Calculations on the recoil ejection of H from the surface of Ge(100)-(2×1), with one SH and one H on each dimer, and every SH on the same side of the row (kick along the outward normal to the H atom, which has 1 H-S bond to the surface and is outermost, 1.28 nm² cell at 0 K, one trajectory after a recoil of 4.562 eV) with r²SCAN molecular dynamics yield a rise of the H (at 1.86 fs) of 0.54 Å, a rise of the H (at 3.95 fs) of 1.06 Å, a rise of the H (at 6.58 fs) of 1.53 Å, a rise of the H (at 11.15 fs) of 2.03 Å and a rise of the H (at 18.01 fs) of 2.52 Å.

Calculations on the recoil ejection of H from the surface of (100) face of Si₀.₅Ge₀.₅ with a dimer reconstruction of 2×1 periodicity and one chemisorbed hydrogen per dimer atom (one run with a 3.461 eV kick on the outermost H atom, surface bond count 1 (H-Ge), 25° from the outward normal at a random open azimuth, 1.22 nm² surface cell at 0 K) with r²SCAN molecular dynamics yield a rise of the H (at 2.61 fs) of 0.56 Å, a rise of the H (at 5.59 fs) of 1.01 Å and a rise of the H (at 11.47 fs) of 1.56 Å.

With r²SCAN molecular dynamics, we obtain for the recoil ejection of H from the surface of GaAs(110) with every top-layer Ga capped by one OH group and every top-layer As capped by one H (single recoil event of 6.189 eV, outermost H knocked outward at 0° to the surface normal, 1 H-O bond to the substrate, 1.35 nm² supercell at 0 K) a rise of the H (at 1.63 fs) of 0.53 Å, a rise of the H (at 3.69 fs) of 1.03 Å, a rise of the H (at 7.06 fs) of 1.52 Å, a rise of the H (at 12.51 fs) of 2.01 Å and a rise of the H (at 19.84 fs) of 2.51 Å.

Calculations on the recoil ejection of H from the surface of Si(111), with one H on each top Si atom, then modified (added H: 10.4 per nm²) (kick along the outward normal to the H atom, which has 1 H-Si bond to the surface and is outermost, 1.15 nm² cell at 0 K, one trajectory after a recoil of 3.809 eV) with r²SCAN molecular dynamics yield a rise of the H (at 2.11 fs) of 0.53 Å, a rise of the H (at 4.92 fs) of 1.05 Å, a rise of the H (at 9.26 fs) of 1.57 Å and a rise of the H (at 14.45 fs) of 2.01 Å.